Calculated properties

crystal; space group; case; functional; remark; result
ordered W0.5Mo0.5(111); Fd-3m; thickness t = 14.5 Å; PBEsol; -; density of electronic states g(E) within roughly 0.2 eV on either side of the Fermi level 0.515 states/eV per atom
Hf2VS6; R-3; isolated sheet, 2 ML; rVV10; -; "density of electronic states g(E) within roughly 0.2 eV on either side of the Fermi level 0.522 states/eV per atom; spin polarization ratio near the Fermi energy 99.80 %; largest on-site spin moment 1.053 μB"
HgP2(11-20); P63/mmc; thickness t = 9.9 Å; PBEsol; doubtful; density of electronic states g(E) within roughly 0.2 eV on either side of the Fermi level 0.271 states/eV per atom
Rh2In2Sn(100); P4/mbm; thickness t = 10.6 Å; r²SCAN; -; density of electronic states g(E) within roughly 0.2 eV on either side of the Fermi level 0.559 states/eV per atom
Ba2PtAl2(11-20); R-3m; thickness t = 8.6 Å; HLE17; -; density of electronic states g(E) within roughly 0.2 eV on either side of the Fermi level 0.900 states/eV per atom
ordered Ga0.7Al0.3; C2/m; -; HSE12s; -; density of electronic states g(E) within roughly 0.2 eV on either side of the Fermi level 0.330 states/eV per atom
ThCr2Si2-type TbFe2Ge2; -; -; BEEF-vdW; -; "density of electronic states g(E) within roughly 0.2 eV on either side of the Fermi level 1.950 states/eV per atom; spin polarization ratio near the Fermi energy -75.55 %; largest on-site spin moment 5.682 μB"
Ca2AuGa; Amm2; -; TM; -; "density of electronic states g(E) within roughly 0.2 eV on either side of the Fermi level 0.791 states/eV per atom; average Fermi velocity 4.375 10⁵ m/s"
Y3Pd2Zn; P-3m1; (10-10) surface, 12.8 Å film; AM05; -; density of electronic states g(E) within roughly 0.2 eV on either side of the Fermi level 0.667 states/eV per atom
BaPdAg2Ga4(10-10); R-3m; thickness t = 6.3 Å; HSE06; -; density of electronic states g(E) within roughly 0.2 eV on either side of the Fermi level 0.321 states/eV per atom
MgScAu2(110); Fm-3m; thickness t = 11.7 Å; r²SCAN+SOC; doubtful; density of electronic states g(E) within roughly 0.2 eV on either side of the Fermi level 0.525 states/eV per atom
Mg4PtPdGe2; P-6m2; (11-20) surface, 6.6 Å film; HSE06; -; density of electronic states g(E) within roughly 0.2 eV on either side of the Fermi level 0.375 states/eV per atom